{"formula": "CaCO₃", "sg": "P321", "xc": "r2SCAN", "K0 [GPa]": 83, "observed": "CaCO3 (calcite, R-3c): bulk modulus 73 GPa (equation of state)"}